{"formula": "AlInGa4P4As2(0 1 0) surface", "sg": "#8", "case": "5.9 Å film", "xc": "r²SCAN", "E_vac − E_VBM [eV]": 5.47}